First-principles data

Q: What does r2SCAN give for Re on Al's site in IrAl (Pm-3m) (remark: not checked against measurements; the ideal crystal is unstable in this method)?
A: The solution energy (against bulk Re and bulk Al) is 4.60 eV.

Q: What does RPBE on rescaled r2SCAN geometries give for one Ar atom captured by the Mo monovacancy in AlMo3 (#223) (Ar at Mo vacancy, 6 Mo and 4 Al neighbours, vacancy formation included, Ar gas and elemental Mo references) (remark: not checked against measurements)?
A: The solution energy (without zero-point energy) is 9.32 eV and the solution energy (with zero-point energy from r2SCAN) is 9.35 eV.

Task: estimate the optB86b-vdW on r2SCAN geometries result for Pd on Nb's site in NbSi2 (P6222) (remark: not checked against measurements).
Answer: solution energy (against bulk Pd and bulk Nb) 1.83 eV

Q: What does r2SCAN give for Ni_Si in Si2Zr (#63) (energetically preferred site among the inequivalent ones) (remark: not checked against measurements)?
A: The solution energy (against bulk Ni and bulk Si) is -0.14 eV.

Q: What does RPBE on rescaled r2SCAN geometries give for F trapped at a vacancy of W in WSi2 (I4/mmm) (F next to 1 Si, including the vacancy's formation, F taken from F2 gas, removed W referred to the pure element) (remark: not checked against measurements; vacancy energies converge slowly with the cell's size in this crystal)?
A: The solution energy (without zero-point energy) is 1.70 eV and the solution energy (with zero-point energy from r2SCAN) is 1.74 eV.

Task: estimate the r2SCAN result for Hf_Os in AlOs (#221) (element-rich limits at μ_i = μ_i(pure element) or where a vacancy formation energy reaches zero, other compounds neglected) (remark: not checked against measurements).
Answer: solution energy (Os-rich, Hf from bulk Hf) 0.07 eV and solution energy (Al-rich, Hf from bulk Hf) -0.81 eV

Task: estimate the r2SCAN result for an additional ruthenium atom in the amorphous GeO2 matrix (in charge state -1, E_F = (E_VBM + E_CBM)/2, averaged over the most favourable site per cell) (remark: not checked against measurements; a learned potential made the glass).
Answer: solution energy (against bulk Ru) 3.69 eV and solution energy (against a free Ru atom) -2.59 eV

Task: estimate the PBEsol on rescaled r2SCAN geometries result for interstitial O in TaSi2 (P6222) (most stable site, O taken from O2 gas) (remark: not checked against measurements).
Answer: solution energy (without zero-point energy) -0.09 eV and solution energy (with zero-point energy from r2SCAN) -0.06 eV

Task: estimate the r2SCAN result for one I atom captured by the Al monovacancy in AlN2Ti (#141) (I next to 6 N and 1 Ti, one Ti atom moved from its own site to a site of Al, including the vacancy's formation, I taken from I2 gas, removed Al referred to the pure element) (remark: not checked against measurements).
Answer: solution energy (without zero-point energy) 11.52 eV and solution energy (with zero-point energy) 11.55 eV

Q: What does r2SCAN give for interstitial Pt in ZrB2 (P6/mmm) (remark: not checked against measurements; may not be converged with the cell's size; it pushes an atom of B off its site)?
A: The solution energy (against bulk Pt) is 7.09 eV.

Q: What does RPBE on r2SCAN geometries give for Hf on Pd's site in Pd2Si (P-62m) (the lowest of the inequivalent sites, rich limits set by the pure elements or spontaneous vacancies, ignoring other compounds) (remark: not checked against measurements; the whole cell distorts, so it may depend on the cell's size)?
A: The solution energy (Pd-rich, Hf from bulk Hf) is -0.17 eV and the solution energy (Si-rich, Hf from bulk Hf) is -1.16 eV.

Task: estimate the PBEsol on r2SCAN geometries result for an additional silver atom in the amorphous Si4O5N2 matrix (in charge state +2, E_F = (E_VBM + E_CBM)/2, averaged over the most favourable site per cell) (remark: not checked against measurements; a learned potential made the glass; charge or spin leaves the guest in some cells).
Answer: solution energy (against bulk Ag) 4.79 eV and solution energy (against a free Ag atom) 1.71 eV

Task: estimate the optB86b-vdW on r2SCAN geometries result for Be_Si in Si2Ti (#70) (element-rich limits at μ_i = μ_i(pure element) or where a vacancy formation energy reaches zero, other compounds neglected) (remark: not checked against measurements).
Answer: solution energy (Ti-rich, Be from bulk Be) 0.29 eV and solution energy (Si-rich, Be from bulk Be) 1.11 eV

Task: estimate the RPBE on rescaled r2SCAN geometries result for Br_i in Pd (#225) (ground-state configuration, Br adjacent to 6 Pd, Br2 gas as the Br reservoir) (remark: not checked against measurements; run without spin, though r2SCAN would give the crystal moments; the small cell strains the interstitial, raising its energy).
Answer: solution energy (without zero-point energy) 4.02 eV and solution energy (with zero-point energy from r2SCAN) 4.06 eV

Task: estimate the r2SCAN result for Nb_Cu in Al2Cu (#140) (element-rich limits at μ_i = μ_i(pure element) or where a vacancy formation energy reaches zero, other compounds neglected) (remark: not checked against measurements).
Answer: solution energy (Cu-rich, Nb from bulk Nb) 1.87 eV and solution energy (Al-rich, Nb from bulk Nb) 1.39 eV

Q: What does r2SCAN give for B at a vacancy trap site in Ta (#136) (energetically favoured Ta site, B bonded to 10 Ta, with vacancy creation, precursor B2H6 releasing H2 as B source) (remark: not checked against measurements)?
A: The solution energy (without zero-point energy) is 1.11 eV and the solution energy (with zero-point energy) is 0.71 eV.

Task: estimate the HSE06 on r2SCAN geometries result for an extra Pd atom in hydrogenated amorphous silicon nitride (SiN:H) with 20% H (charge +1, Fermi level at mid-gap, mean over cells' lowest sites) (remark: not checked against measurements; the glass is a bond-switching model).
Answer: solution energy (against a free Pd atom) -1.36 eV

Task: estimate the r2SCAN+rVV10 on r2SCAN geometries result for an additional tantalum atom in the amorphous Si2N2O matrix (in charge state +2, E_F = (E_VBM + E_CBM)/2, averaged over the most favourable site per cell) (remark: not checked against measurements; a learned potential made the glass; the guest binds to a flaw of the glass in some cells).
Answer: solution energy (against bulk Ta) 2.85 eV and solution energy (against a free Ta atom) -5.45 eV

Q: What does PBEsol on r2SCAN geometries give for Pt_Ir in IrO2 (#136) (remark: not checked against measurements)?
A: The solution energy (against bulk Pt and bulk Ir) is 1.07 eV.

Task: estimate the r2SCAN result for an additional rhenium atom in the amorphous WSi2 matrix (relaxation started from the biggest holes in the network, averaged over sites) (remark: not checked against measurements; a learned potential made the glass).
Answer: solution energy (against bulk Re) -0.60 eV

Task: estimate the PBEsol on r2SCAN geometries result for Mg on Ta's site in Ta2N (P-31m) (remark: not checked against measurements).
Answer: solution energy (against bulk Mg and bulk Ta) 1.17 eV

Q: What does RPBE on r2SCAN geometries give for K_Al in Al3Ru2 (#139) (energetically preferred site among the inequivalent ones) (remark: not checked against measurements)?
A: The solution energy (against bulk K and bulk Al) is 6.70 eV.

Task: estimate the PBEsol on rescaled r2SCAN geometries result for one F atom captured by the B monovacancy in B2Ti (#191) (F coordinated by 3 Ti and 4 B, vacancy formation energy included, F from HF releasing H2, removed B referenced to elemental B) (remark: not checked against measurements).
Answer: solution energy (without zero-point energy) 6.55 eV and solution energy (with zero-point energy from r2SCAN) 6.52 eV

Task: estimate the r2SCAN result for an additional rhodium atom in the amorphous MgAl2O4 matrix (in charge state +3, E_F = (E_VBM + E_CBM)/2, averaged over the most favourable site per cell) (remark: not checked against measurements; a learned potential made the glass).
Answer: solution energy (against bulk Rh) 5.06 eV and solution energy (against a free Rh atom) -0.34 eV

Task: estimate the DD-PBE0 on r2SCAN geometries result for an extra Ni atom in amorphous SiOₓ with x = 1.75 (charge 0, mean over cells' lowest sites) (remark: not checked against measurements; the glass is a bond-switching model).
Answer: solution energy (against a free Ni atom) -0.32 eV

Task: estimate the r2SCAN result for an Pd-atom interstitial in amorphous SiCN:H film material with hydrogen concentration of 39 at.% (in charge state +1, E_F = (E_VBM + E_CBM)/2, averaged over the most favourable site per cell) (remark: not checked against measurements; the glass is a bond-switching model).
Answer: solution energy (against bulk Pd) 2.61 eV and solution energy (against a free Pd atom) -1.49 eV

Q: What does r2SCAN on r2SCAN+rVV10 geometries give for one H2 molecule in amorphous MgAl2O4 (at one cell's lowest site, centred 2.46 Å from the nearest atom of the undisturbed glass, closest contact H to O 2.40 Å) (remark: not checked against measurements; a learned potential made the glass)?
A: The solution energy (from the free gas, negative if bound) is 0.31 eV.

Task: estimate the RPBE on rescaled r2SCAN geometries result for N_i in Os (#194) (ground-state configuration, N adjacent to 4 Os, N2 gas as the N reservoir) (remark: the same calculation in r2SCAN missed its lab check on heats of solution).
Answer: solution energy (without zero-point energy) 3.48 eV and solution energy (with zero-point energy from r2SCAN) 3.55 eV

Q: What does r2SCAN give for an extra K atom in amorphous Ta39Al14N47 (relaxed from the largest voids, mean over sites) (remark: not checked against measurements; a learned potential made the glass)?
A: The solution energy (against bulk K) is 2.18 eV.

Q: What does RPBE on r2SCAN geometries give for Nb_Si in MoSi2 (#139) (remark: not checked against measurements; may not be converged with the cell's size)?
A: The solution energy (against bulk Nb and bulk Si) is 2.37 eV.

Q: What does optB86b-vdW on r2SCAN geometries give for Zr on Al's site in ScAl (Pm-3m) (rich limits set by the pure elements or spontaneous vacancies, ignoring other compounds) (remark: not checked against measurements)?
A: The solution energy (Sc-rich, Zr from bulk Zr) is -0.28 eV and the solution energy (Al-rich, Zr from bulk Zr) is 0.67 eV.

Q: What does r2SCAN give for La_Ni in Ni3Si (#221) (remark: not checked against measurements)?
A: The solution energy (against bulk La and bulk Ni) is 4.46 eV.